Simulation summary

r²SCAN+rVV10 predicts that Li2ZnGeSe4 in Pc has a ΔHf of -0.89 eV/atom.